## gaseous osmium tetroxide (OsO4), Os atom (bonded to 4 O), one molecule in free space
all-electron r²SCAN ΔSCF on r²SCAN+rVV10 geometries results
remark: its lab check passed, but lacked some of these elements; less sure for a transition metal in a compound
core-level Os 4f7/2 binding-energy shift (relative to Os bonded to 10 C in gaseous OsCp2): 8.63 eV